Calculated properties

We ran r2SCAN meta-GGA on Ru2CrSb (Fm-3m) and found that its largest atomic moment is 3.03 μB, its magnetisation is 0.00 T, its size of the spin polarisation at Fermi level is 0.0 % and its lead of parallel spins over the best other order is -47 meV per magnetic atom.
We ran r2SCAN meta-GGA on IrAu2Zn3 (Amm2) and found that its shear modulus is 37 GPa and its Young's modulus is 103 GPa.
When TlCrTe2 (P-3m1) is calculated with r2SCAN meta-GGA, the formation energy is -0.45 eV/atom.
When AlAsO4 (I-4) is calculated with HSE06 hybrid DFT, the computed band gap is 6.61 eV.